DFT results

wurtzite GaN (P6_3mc, no. 186), Li_Ga-Sn_Ga, charge 0, spin 1/2, about C1 symmetry, nucleus: N with 3 Ga at 1.94 to 1.95 Å and 1 Li at 2.34 Å, with the most spin by HSE06 -> principal ¹⁴N hyperfine value (smallest in size) -8.17 MHz, principal ¹⁴N hyperfine value (middle in size) -8.23 MHz, principal ¹⁴N hyperfine value (largest in size) 102 MHz, core-polarization part of the isotropic ¹⁴N hyperfine coupling -37.1 MHz
2H-AlN, Ca_Al-Ga_Al, charge 0, spin 1/2, about C1 symmetry, nucleus: N with 3 Al at 1.88 to 1.90 Å and 1 Ga at 1.91 Å, 2.85 Å from the atom with the most spin by HSE06 -> principal ¹⁴N hyperfine value (smallest in size) 0.01 MHz, principal ¹⁴N hyperfine value (middle in size) -0.03 MHz, principal ¹⁴N hyperfine value (largest in size) 10.7 MHz, core-polarization part of the isotropic ¹⁴N hyperfine coupling -3.45 MHz